Crystal & Space group & System & Theory & Remark & Result \\
\hline
AlCu$_{2}$Mn Heusler alloy & Fm-3m & silicon replacing aluminum, 25% Si & HSE12s & doubtful: the k-mesh, or the interpolation on it, may be too coarse & DOS within ~0.4 eV of E$_{F}$ 0.262 states/eV per atom; spin polarization near E$_{F}$ -13.55 % \\
Al$_{2}$As$_{3}$In & Cc & germanium replacing indium, 1 in 8 & r2SCAN & - & calculated maximum gap around the Fermi energy 1.179 eV; calculated HOMO-LUMO energy gap ΔE$_{HL}$ 0.000 eV \\
Ge$_{2}$Na$_{2}$O$_{7}$Zr & P-1 & nitrogen replacing oxygen (site 4 of 7), 1 in 14 & HSE06 & - & a-axis lattice constant 5.644 Å; unit-cell edge length b 6.679 Å; lattice parameter c 9.312 Å; average nearest-neighbor distance at the doped site 1.818 Å; per-atom volume change ΔV/V$_{0}$ 1.183 % \\
Bi$_{5}$S$_{2}$SbTe$_{7}$ & Cm & nanosheet, 2 layers & vdW-DF2 & - & E$_{vac}$ − E$_{CBM}$ 4.81 eV \\
Gd2CCl & R-3m & (11-20) surface, 3.6 Å film & PBEsol & - & DOS within ~0.2 eV of E$_{F}$ 2.766 states/eV per atom; spin polarization near E$_{F}$ -54.15 %; maximum site-projected spin moment 6.825 Bohr magnetons \\
Ag2TeI6 & P-31m & sheet, 2 layers & HSE06+D3 & - & E$_{vac}$ − E$_{CBM}$ 4.19 eV \\
CdSnTe$_{4}$Zn$_{2}$ & C2/m & - & optPBE-vdW & - & DOS within ~0.2 eV of E$_{F}$ 0.172 states/eV per atom \\
TiAl3 & I4/mmm & In substituting for Al (site 3 of 5), 4.17% In & r2SCAN & - & DOS within ~0.4 eV of E$_{F}$ 0.365 states/eV per atom \\
2H β-GaSe & - & vanadium replacing gallium, 1 in 16 & PET-OMat-S+D3(BJ) (machine-learned potential) & - & substitution energy E$_{sub}$ 1.67 eV \\
Hf2Zr2TiSe10 & P3m1 & neutral O interstitial, 45-atom cell & r2SCANh & - & calculated maximum gap around the Fermi energy 0.673 eV; calculated HOMO-LUMO energy gap ΔE$_{HL}$ 0.673 eV \\
Nb$_{4}$SiZn & P4/mcc & - & PBEsol & without LO-TO splitting & highest Γ-point phonon frequency 421 cm⁻¹ \\
RbCr5S8 & C2/m & - & SevenNet-l3i5 (machine-learned potential) & - & E$_{f}$ -0.83 eV/atom \\
Ca5Ag4Zn & P4/mmm & (101) surface, 7.2 Å film & LDA & - & work function Φ 3.37 eV \\
Al$_{4}$Co$_{5}$Mn & P4/mmm & - & PBEsol & - & DOS within ~0.4 eV of E$_{F}$ 0.556 states/eV per atom; spin polarization near E$_{F}$ 40.33 %; maximum site-projected spin moment 2.638 Bohr magnetons \\
Cr$_{3}$NbNiTa & P2/m & - & PBEsol & - & a-axis lattice constant 4.940 Å; unit-cell edge length b 4.703 Å; lattice parameter c 6.818 Å; ρ 10.27 g cm⁻³; mean nearest-neighbor separation 2.503 Å; mean Ni–neighbor distance (6 nearest neighbors) 2.470 Å \\
Cu$_{2}$NiPd$_{3}$ & P4/mmm & - & HSE06 & - & calculated electronic band gap 0.00 eV \\